First-principles data

LDA predicts that Ruddlesden-Popper Ca4Ti3O10 ((001) film at 0% biaxial strain, space group P21/c, the ideal Ruddlesden-Popper cell's axes a ≤ b, single domain at 0 K and fixed strain) (remark: the same calculation in r2SCAN+rVV10 missed its lab check; the Ruddlesden-Popper cell can't hold tilts that may lower it) has a relative permittivity normal to the film between −1 and +1 MV/cm of 31.6, a through-thickness polarization induced by a 1 MV/cm field of 2.71 μC/cm² and an out-of-plane energy storage density at 1 MV/cm of 1.36 J/cm³.
HSE06 on r2SCAN geometries gives an O atom (bonded to 1 In and 3 Zn; 2.83 Å from the defect) at an O vacancy (charge 0; the missing O was bonded to 1 In and 3 Zn; nearest metals Zn at 1.7 Å, Zn at 1.7 Å, Zn at 1.7 Å, In at 2.5 Å and In at 3.4 Å) in amorphous In-Zn oxide (In:Zn = 1:5) (remark: such values missed their lab check; a learned potential made the glass) a nuclear quadrupole coupling constant C_Q of ¹⁷O of 0.98 MHz.